Task: estimate the r2SCAN+rVV10//rev-vdW-DF2 result for the reaction N2* → 2 N* on Ru(10-11) (remark: the same calculation in rev-vdW-DF2 missed its lab check).
Answer: activation barrier from the adsorbed reactant 0.90 eV and energy of the transition state relative to the gas-phase reactant -0.16 eV